[r²SCAN, Reuss's bound at 300 K] hexagonal Hf₄In₃C₂ (hafnium indium carbide) (P6̄m2): r2SCAN Reuss-averaged bulk modulus at 300 K = 118.9 GPa
[r²SCAN, Reuss's bound at 300 K] monoclinic CeMgZr₃N₆ (cerium magnesium zirconium nitride) (P2₁/m): r2SCAN Reuss-averaged bulk modulus at 300 K = 193.4 GPa
[r²SCAN, Reuss's bound at 300 K] rhombohedral Ca₂Hf₇O₁₆ (calcium hafnium oxide) (R3̄): r2SCAN Reuss-averaged bulk modulus at 300 K = 188.2 GPa
[r²SCAN, Reuss's bound at 300 K] orthorhombic Ta₂Nb₃V₂B₄C₄ (Immm): r2SCAN Reuss-averaged bulk modulus at 300 K = 298.1 GPa
[r²SCAN, Reuss's bound at 300 K] monoclinic LiCuSi₂B₁₂ (Pc): r2SCAN Reuss-averaged bulk modulus at 300 K = 171.8 GPa